First-principles data

[anisotropic Eliashberg theory in r2SCAN] cubic NbRh7 [Fm-3m, No. 225]: r2SCAN superconducting critical temperature from the anisotropic Eliashberg equations with any spin–orbit coupling (SOC) correction applied = 0.3 K
[anisotropic Eliashberg theory in r2SCAN] Ti2InN [P63/mmc]: r2SCAN superconducting critical temperature from the anisotropic Eliashberg equations with any spin–orbit coupling (SOC) correction applied = 1.9 K
[anisotropic Eliashberg theory in r2SCAN] BaPdGa6 [P4/mmm]: r2SCAN superconducting critical temperature from the anisotropic Eliashberg equations with any spin–orbit coupling (SOC) correction applied = 0.8 K
[anisotropic Eliashberg theory in r2SCAN] orthorhombic Ti3CuO [Cmcm, No. 63]: r2SCAN superconducting critical temperature from the anisotropic Eliashberg equations with any spin–orbit coupling (SOC) correction applied = 2.7 K
[anisotropic Eliashberg theory in r2SCAN] orthorhombic Nb5Ga [Cmmm, No. 65]: r2SCAN superconducting critical temperature from the anisotropic Eliashberg equations with any spin–orbit coupling (SOC) correction applied = 6.5 K
[anisotropic Eliashberg theory in r2SCAN] hexagonal Ti3GeN2 [P63/mmc, No. 194]: r2SCAN superconducting critical temperature from the anisotropic Eliashberg equations with any spin–orbit coupling (SOC) correction applied = 3.6 K
[anisotropic Eliashberg theory in r2SCAN] Ti4CuO2 [Cmcm]: r2SCAN superconducting critical temperature from the anisotropic Eliashberg equations with any spin–orbit coupling (SOC) correction applied = 4.0 K
[anisotropic Eliashberg theory in r2SCAN] tetragonal SrLaSi4 [I-4m2, No. 119]: r2SCAN superconducting critical temperature from the anisotropic Eliashberg equations with any spin–orbit coupling (SOC) correction applied = 0.5 K
[anisotropic Eliashberg theory in r2SCAN] cubic V3Al2C [P4132, No. 213]: r2SCAN superconducting critical temperature from the anisotropic Eliashberg equations with any spin–orbit coupling (SOC) correction applied = 0.5 K
[anisotropic Eliashberg theory in r2SCAN] orthorhombic Ni3RuSi2 [Pmc21, No. 26]: r2SCAN superconducting critical temperature from the anisotropic Eliashberg equations with any spin–orbit coupling (SOC) correction applied = 0.0 K
[anisotropic Eliashberg theory in r2SCAN] ScRhSi2 [Pnma]: r2SCAN superconducting critical temperature from the anisotropic Eliashberg equations with any spin–orbit coupling (SOC) correction applied = 0.0 K
[anisotropic Eliashberg theory in r2SCAN] Ca2Pd3 [Immm]: r2SCAN superconducting critical temperature from the anisotropic Eliashberg equations with any spin–orbit coupling (SOC) correction applied = 0.0 K
[anisotropic Eliashberg theory in r2SCAN] Sc3AlC4 [Cm], spin-orbit: if heavy: r2SCAN superconducting critical temperature from the anisotropic Eliashberg equations with any spin–orbit coupling (SOC) correction applied = 0.0 K
[anisotropic Eliashberg theory in r2SCAN] Sc3Ni3Zn [Cmcm]: r2SCAN superconducting critical temperature from the anisotropic Eliashberg equations with any spin–orbit coupling (SOC) correction applied = 0.0 K
[anisotropic Eliashberg theory in r2SCAN] Mg2RuSi2 [C2/m]: r2SCAN superconducting critical temperature from the anisotropic Eliashberg equations with any spin–orbit coupling (SOC) correction applied = 0.3 K
[anisotropic Eliashberg theory in r2SCAN] cubic Ti4CN3 [Pm-3m, No. 221]: r2SCAN superconducting critical temperature from the anisotropic Eliashberg equations with any spin–orbit coupling (SOC) correction applied = 6.2 K